Calculated properties

Formula, Space group, Case, Theory, Remark, Result
"thermal ALD of Ir on Ir(111) from Ir(C2H4)2(acac), then O2, then NH3", -, "doses: 10 Pa for 2 s then 100 Pa for 10 s then 100 Pa for 10 s, with 5 s purges, acac: acetylacetonate", a mean-field microkinetic model on r²SCAN+rVV10//rev-vdW-DF2 (worse than guessing on published processes), "this model missed its lab check; the model has no sink for the precursor's carbon, so any that stays limits growth", low-temperature edge of the ALD window for temperatures scanned from 50 to 400 °C 200 °C
monoclinic ZrO2, "P2_1/c, no. 14", "hafnium–carbon defect pair (HfZr–CO), charge -1, spin 1/2, on the O site with 4 Zr at a mean 2.21 Å, about C1 symmetry, nucleus: Zr with 6 O at 2.05 to 2.31 Å and 1 C at 2.27 Å, 2.27 Å from the atom with the most spin", HSE, this charge is never the stable one, ⁹¹Zr quadrupole coupling constant C_Q -22.2 MHz; η_Q 0.32; Voronoi atomic spin population ρ 0.094 electrons; spin-up minus spin-down s occupation in the atom's PAW sphere 0.017 electrons; site-projected net spin of p character (PAW sphere) 0.010 electrons; d-orbital spin population in the atom's PAW sphere 0.057 electrons